First-principles data

In5NP4 (space group Imm2)
functional: PET-MAD-S 1.6 (machine-learned potential)
formation enthalpy: -0.3 eV per atom

Ti4RhCu (space group P4/mmm)
functional: r²SCAN
formation enthalpy: -0.4 eV per atom

K3ClBr2 (space group P-3m1)
functional: HSE06
formation enthalpy: -2.0 eV per atom

RhGe2 (space group Fm-3m)
functional: OFR2
formation enthalpy: -0.3 eV per atom

BaSn2S3 (space group C2/c)
functional: r²SCAN
formation enthalpy: -1.1 eV per atom

SrCu4P2 (space group R-3m)
functional: PET-MAD-S 1.6 (machine-learned potential)
formation enthalpy: -0.5 eV per atom

WSn2 (space group I4/mcm)
functional: LDA
formation enthalpy: 0.1 eV per atom

ordered Zn0.4Cd0.6S0.6Te0.4 (space group C2)
functional: PET-OMAD-S (machine-learned potential)
formation enthalpy: -0.5 eV per atom

CuGe2As3 (space group Cc)
functional: HSE06
formation enthalpy: -0.1 eV per atom

LaZrPO6 (space group P312)
functional: RPA@r²SCAN
formation enthalpy: -3.0 eV per atom

SnPbTi2O6 (space group I4mm)
functional: RPA@r²SCAN
formation enthalpy: -2.5 eV per atom

Rb2Zn2OSe2 (space group C2/m)
functional: r²SCAN+D4
remark: doubtful: it includes the strain energy of another functional's geometry
formation enthalpy: -1.3 eV per atom

V5Mo (space group P4/mmm)
functional: PET-MAD-S 1.6 (machine-learned potential)
formation enthalpy: -0.1 eV per atom

Ca2AgAs (space group Fm-3m)
functional: PBEsol+D3
formation enthalpy: -0.8 eV per atom

NbRuIrCo (space group Pmmm)
functional: mBEEF
formation enthalpy: -0.3 eV per atom

ScCu3Al2O6 (space group P-3m1)
functional: rev-vdW-DF2
remark: doubtful: it includes the strain energy of another functional's geometry
formation enthalpy: -2.3 eV per atom